{"compound": "bare TiN(100)", "system": "surface N atom (bonded to 5 Ti, and to B of the adsorbate; 0.1 Å below the adsorbate-free surface's top heavy atom) beside the adsorbed product of the step BH3 → BH2* + H*, coverage 0.86 per nm²", "method": "PBEsol ΔSCF on r2SCAN+rVV10 geometries", "remark": "its lab check passed, but had no case like this; the product may have lower forms", "core-level N 1s binding energy (from the Fermi level, calibrated to one measured line) [eV]": 397.98, "core-level N 1s binding-energy shift (relative to the substrate's own line) [eV]": 0.55}
{"compound": "a-In-Zn-O (cation ratio In:Zn = 1:5)", "system": "O atom (bonded to 4 Zn; 3.34 Å from the defect) at an O vacancy (charge 0; the missing O was bonded to 2 In and 2 Zn; nearest metals In at 1.7 Å, Zn at 1.9 Å, Zn at 2.1 Å, In at 2.9 Å and Zn at 3.2 Å)", "method": "r²SCAN", "remark": "such values missed their lab check; a learned potential made the glass; it may ionize in a larger cell", "quadrupole coupling C_Q of ¹⁷O [MHz]": -2.07, "field-gradient asymmetry η": 0.53}
{"compound": "WS2", "system": "W recoil, 2H, 6-fold S-coordinated, 150 atoms at 0 K, r2SCAN+rVV10 cell, knock-on direction ~3° off [10-10], 65° off a bond direction, 1.4 Å miss distance to the W atom 2.8 Å downstream, E_PKA = 35.7 eV, one trajectory", "method": "r2SCAN molecular dynamics", "kinetic energy of the struck atom (at 1055.81 fs) [eV]": 0.40}
{"compound": "GaF3(01-12) with one added GaF3 unit", "system": "reaction Ga* + F* + SiI4(g) → GaI* + SiFI3(g) at the added Ga atom (originally bonded to 6 F), 2.01 nm² cell", "method": "RPBE//r2SCAN+rVV10", "remark": "not checked against measurements", "reaction energy of the ligand's uptake [eV]": -1.02}
{"compound": "adsorbed Ag monomer on two Ag monolayers grown pseudomorphically on Mo(110)", "method": "r2SCAN+rVV10", "remark": "not checked against measurements; probably depends on the cell's size; the added element's arrangement is assumed", "hopping diffusion barrier in the easiest direction [eV]": 0.242}
{"compound": "zircon (ZrSiO4)", "system": "P_i defect", "method": "HSE06", "remark": "a lower state may be missing; the guest may have taken a host atom's site; an unsure finite-size correction; the host's gap may be too narrow; this method missed its lab check", "transition level above valence band (+5/+3) [eV]": 2.89, "transition level below conduction band (+5/+3) [eV]": 3.57}
{"compound": "HfO2", "space_group": "Pca21, #29", "system": "C_O–Mg_Hf complex, charge +4, at a 4-fold site of O, C1 symmetry, local vibrational mode: the 2nd highest of 4", "method": "r²SCAN", "remark": "its lab check passed, but had no case like this", "harmonic wavenumber [cm-1]": 1378, "harmonic wavenumber (¹³C in place of ¹²C at the defect's C) [cm-1]": 1339}
{"compound": "3C-SiC", "space_group": "F-43m", "system": "Cl on C's site, charge +2, 1 unpaired electron, no free-carrier scattering, 1e20 defects/cm³", "method": "r2SCAN + T-matrix and Boltzmann transport", "remark": "this method missed its lab check on dopants that give free carriers; the defect's scattering is probably a little low; leaves out scattering by the defect's spin or reorientation", "mean phonon-defect scattering rate from the force-constant change alone (2 THz) [ns⁻¹]": 0.17, "mean phonon-defect scattering rate from the force-constant change alone (3 THz) [ns⁻¹]": 1.2, "mean phonon-defect scattering rate from the force-constant change alone (4 THz) [ns⁻¹]": 5.9, "mean phonon-defect scattering rate from the force-constant change alone (6 THz) [ns⁻¹]": 220, "mean phonon-defect scattering rate from the force-constant change alone (8 THz) [ns⁻¹]": 110, "mean phonon-defect scattering rate from the force-constant change alone (12 THz) [ns⁻¹]": 100}
{"compound": "Mo3Si", "space_group": "Pm-3n, #223", "system": "phosphorus trapped by the silicon vacancy, P coordinated by 12 Mo, vacancy formation energy included, P referenced to P2 gas and removed Si to elemental Si", "method": "r²SCAN", "remark": "not checked against measurements", "solution energy (without zero-point energy) [eV]": -0.37, "solution energy (with zero-point energy) [eV]": -0.35}
{"compound": "hydroxylated anatase TiO2(001), with 4.7 terminal OH per nm²", "system": "C atom (bonded to O and 2 C; one of 2 alike) of intact adsorbed acetylacetone (enol), coverage 0.78 per nm²", "method": "r2SCAN ΔSCF on r2SCAN+rVV10 geometries", "remark": "the real surface's full reconstruction is left out; less sure, as electrons probably drifted into a level that the hole pulls down", "core-level C 1s binding energy (from the vacuum level of the adsorbate-free surface, calibrated to one measured line) [eV]": 293.02}
{"compound": "clean Si(111) 2×2, adatom/rest-atom reconstructed", "system": "Si atom (in ClH2Si; bonded to 2 H and Cl, and to Si of the surface) of reacted SiH2Cl2 (split into ClH2Si (on Si) and Cl (on Si)), at a coverage of 0.65/nm²", "method": "HSE06 ΔSCF on r2SCAN+rVV10 geometries", "remark": "not checked against measurements; the real surface's full reconstruction is left out; other products may be lower", "core-level Si 2p3/2 binding-energy shift (relative to Si bonded to 2 H and 2 Cl in gaseous SiH2Cl2) [eV]": -3.09}
{"compound": "α-cristobalite SiO2(101) surface with 4.9 single silanol groups per nm²", "system": "band of the rock of CH3 bonded to C (mixed with the rock of CH2 bonded to C and N; the highest in wavenumber of 3 such; one mode per cell) at the reacting site after the step O-H* + SiMe3(NEt2) → O-SiMe2(NEt2)* + CH4, cell area 1.6 nm²", "method": "PBEsol", "remark": "not checked against measurements; the product may have lower forms", "infrared intensity (per cell, field normal to the surface) [km/mol]": 1.0}